formula  symmetry  method  hole effective mass along the a axis [m_e]  hole effective mass along b [m_e]
C9H6N2O3  P21/c  r2SCAN+rVV10  3.8  24